Calculated properties

When the reaction Si-H* + BuSH → Si-SBu* + H2 (BuSH = butanethiol) on Si0.5Ge0.5(100)-(2×1), with one H on each dimer atom (1.22 nm² cell) is calculated with r²SCAN+rVV10 (remark: one random arrangement of the alloy), the newly formed S-Si bond length in the product is 2.13 angstrom.
We ran DD-PBE0 on HSE06 geometries on C on N's site next to a vacancy of O in Si2N2O (Cmc21) (charge +2, spin 1/2, about C1 symmetry, nucleus: N with 3 Si at 1.71 to 1.74 Å, 2.84 Å from the atom with the most spin) and found that its isotropic hyperfine parameter A<sub>iso</sub> of ¹⁴N is 6.62 MHz, its ¹⁴N dipolar HFCC A<sub>dip</sub> (A∥ = A<sub>iso</sub> + 2A_dip) is 1.58 MHz, its quadrupolar coupling constant C<sub>Q</sub> for nitrogen-14 is -2.17 MHz and its N↑ − N↓ in the atom's Voronoi cell is 0.028 electrons.
We ran CCSD(T)//ωB97X-D3(BJ) on the gas-phase protolysis Si(CH3)3(N(CH3)2) + CH3OH → Si(CH3)2(N(CH3)2)(OCH3) + CH4 and found that its Δ<sub>r</sub>H(298 K) is -121.2 kJ/mol.
We ran rev-vdW-DF2//r²SCAN+rVV10 on the reaction MoCl5 → MoCl5* (in which the surface's Si-Si bond parts) on Si(100)-(2×1):H with one H per dimer atom (surface cell area 1.18 nm²) (remark: not checked against measurements; other bonds change too) and found that its reaction energy with the products still adsorbed, referenced to the separated reactants is -0.06 eV.